First-principles data

According to DFT-PBEsol, the (110) surface of tetragonal Pb3 S3 Se2 Sn2 (I4mm, no. 107) (film 11.8 angstroms in thickness) has a surface formation energy of 0.20 J m⁻².